When the gas-phase dissociation SiMe2(nPr) → SiMe2 + nPr is calculated with B2GP-PLYP-D3(BJ)//ωB97X-D3(BJ) (remark: not checked against measurements), the bond dissociation energy at 0 K is 2.53 eV.
We ran scalar-relativistic r²SCAN on an isolated pair of neutral Na and Pt atoms (lowest electronic state found, classical scattering by the repulsive part of the potential, by centre-of-mass energy) (remark: not checked against measurements) and found that its momentum-transfer cross section (at 100 eV) is 3.64 Å², its momentum-transfer cross section (at 300 eV) is 2.23 Å², its momentum-transfer cross section (at 1000 eV) is 1.15 Å² and its momentum-transfer cross section (at 3000 eV) is 0.575 Å².
We ran r²SCAN+rVV10 on the P21/c monoclinic phase of ZrO2 with Al dopants on 6.25% of cation sites and Ta co-dopants on 6.25% (in-plane cell vectors of the polar phase's (001) plane scaled by 0% biaxial strain, own orientation of lowest energy, one special quasi-random Zr28Al2Ta2O64 cell) and found that its mean Bader charge of Al is 2.60 e, its mean Bader charge of Zr is 2.68 e, its mean Bader charge of Ta is 3.04 e and its mean Bader charge of O is -1.35 e.
We ran RPBE//r²SCAN+rVV10 on the removal of one surface atom as H2O(g) on (-111) surface of monoclinic ZrO2, bare at first, then loaded with 6.8 HF per nm² (cell area 1.33 nm²) (remark: not checked against measurements; a rebuilt layer, which a real surface needn't reach; an upper bound) and found that its removal energy (at the easiest site found, with any ligands taken from the surface) is 0.77 eV.
When SiCl3OC(CH3)(CHC(CH3)(O)) adsorption on Ni/Si-terminated NiSi(111) is calculated with detailed balance with unit sticking on rev-vdW-DF2 (remark: this method missed its lab check on binding energies; a lower, chelated state may have been missed), the log10 of the desorption rate constant in s⁻¹ (200 °C) is -2.6, the log10 of the desorption rate constant in s⁻¹ (300 °C) is 1.2 and the log10 of the desorption rate constant in s⁻¹ (400 °C) is 3.8.
When a Zn atom (neighbours O at 1.90, 1.91 and 2.17 Å; H at 1.70 Å; nearest metal In at 3.11 Å; 1.7 Å from the defect) at an O vacancy holding two H (charge +2; as one H on metal and a hydroxyl; the missing O was bonded to 1 In, 2 Ga and 1 Zn; nearest metals Zn at 1.8 Å, In at 2.0 Å, Ga at 2.4 Å, Ga at 2.8 Å and Ga at 3.2 Å) in amorphous In-Ga-Zn oxide (In:Ga:Zn = 1:2:1) is calculated with r²SCAN (remark: such values missed their lab check; a learned potential made the glass; includes a lasting rearrangement of the glass), the quadrupole coupling C_Q of ⁶⁷Zn is -26.8 MHz and the field-gradient asymmetry η is 0.73.
We ran ωB97M-V without VV10//ωB97X-D3(BJ) on gaseous GeCl3(SMe) (name: trichloro(methanethiolato)germane) (remark: not checked against measurements) and found that its mean static electronic polarizability is 15.6 Å³.
We ran ωB97M-V//ωB97X-D3(BJ) on the gas-phase silylation Ir(MeCp)(chd) + SiH4 → Ir(SiH3)(chd) + MeCpH (MeCpH: 1-methylcyclopentadiene, chd: 1,3-cyclohexadiene) (remark: not checked against measurements; the saddle lies below the separated products; part of the path wasn't followed, so the barrier may be higher) and found that its activation enthalpy at 298 K (from separated reactants, singlet path) is 102.7 kJ/mol.